Calculations on an O atom (neighbours Zn at 1.92 Å (which has 4 O), Zn at 1.99 Å (4 O), Zn at 2.07 Å (5 O), In at 2.14 Å (5 O)) in amorphous In-Ga-Zn-O (In:Ga:Zn = 1:3:6) (no defects, quench #7, broadening = 1 eV, energy calibrated to expt. ZnO peak) with r2SCAN with half a core hole (remark: not checked against measurements; a learned potential made the glass) yield a X-ray absorption cross-section σ at O K-edge peak 1 of 3 of 0.87 Mb, an O K-edge absorption cross section at the 2nd of 3 peaks of 1.04 Mb and a peak absorption cross section σ_peak at the oxygen K edge (3rd peak out of 3) of 0.73 Mb.
Calculations on an O atom (neighbours Ga at 1.86 Å (which has 4 O), In at 2.25 Å (4 O), Zn at 2.25 Å (4 O), In at 2.29 Å (6 O); 2.45 Å from the defect) at an O vacancy (charge 0; the missing O was bonded to 1 In, 1 Ga and 1 Zn; nearest metals Ga at 1.5 Å, In at 1.7 Å, Zn at 2.0 Å, Ga at 3.1 Å and Zn at 3.5 Å) in amorphous In-Ga-Zn-O (In:Ga:Zn = 2:1:1) (smeared by 1 eV, energy axis anchored to the peak position measured for ZnO) with r2SCAN with half a core hole (remark: not checked against measurements; a learned potential made the glass) yield a X-ray absorption cross-section σ at O K-edge peak 1 of 3 of 1.13 Mb, an O K-edge absorption cross section at the 2nd of 3 peaks of 1.19 Mb and a peak absorption cross section σ_peak at the oxygen K edge (3rd peak out of 3) of 0.68 Mb.